With HSE06, we obtain for Al2 Au1 Y1 Zn1 (I4mm, tetragonal) a ΔH_f of -0.62 eV per atom.
With LDA, we obtain for Cu2 Pd1 Zn4 (I4/mmm, tetragonal) a ΔH_f of -0.11 eV per atom.